Calculated properties

orthorhombic MnFe3Al2(010) (space group Cmmm), outermost layer FeAl, subsurface MnFe | r²SCAN | mean in-plane tensile surface stress: 1.3 N/m
tetragonal LaMgPtGe2(001) (space group I-4m2), outermost layer half a layer of La, subsurface Ge | r²SCAN | mean in-plane tensile surface stress: 0.9 N/m
orthorhombic CaRu2GeC(112) (space group Cmcm), outermost layer Ru, subsurface Ge | r²SCAN | mean in-plane tensile surface stress: 1.5 N/m
R-Nb2O5(311) (space group C2/m), outermost layer half a layer of O, subsurface half a layer of Nb, half a layer of O and O | r²SCAN | mean in-plane tensile surface stress: -1.0 N/m
hexagonal Sc2SbTe(10-11) (space group P63/mmc), outermost layer half a layer of Sb, subsurface Te | r2SCAN+rVV10 | mean in-plane tensile surface stress: 0.5 N/m
orthorhombic Ho6Ni2Sn(011) (space group Immm), outermost layer half a layer of Sn, subsurface Ho | r²SCAN | mean in-plane tensile surface stress: 1.1 N/m
CaPt2Al2 (space group I4/mmm), (101) surface, ending in half a plane of Ca over Al | r²SCAN | mean in-plane tensile surface stress: 0.7 N/m
TmCuAs2 (space group P4/nmm), (001) surface, ending in half a plane of As over Tm | r²SCAN | mean in-plane tensile surface stress: 0.0 N/m
Ag2MgSiTe4 (space group I-42m), (001) surface, ending in half a plane of Ag over 2 Te | r2SCAN+rVV10 | mean in-plane tensile surface stress: 0.1 N/m
tetragonal LaIrSiN(100) (space group P4/nmm), outermost layer LaIrSiN, subsurface LaIrSiN | r²SCAN | mean in-plane tensile surface stress: 0.5 N/m
monoclinic Rb4P2S6·6H2O(010) (space group P21/c), outermost layer 2 H (out of SH2), subsurface O (out of RbO), Rb (out of RbO), S (out of SH2), Rb, H, HO, S, O, S, H, H, 2 P, H, H, S, O, S, HO, H, Rb, SH2, RbO, RbO, SH2 and Rb | r²SCAN | mean in-plane tensile surface stress: 0.1 N/m
BiInTe (space group Pnma), (001) surface, ending in Te over Bi, In and Te | r2SCAN+rVV10 | mean in-plane tensile surface stress: 0.2 N/m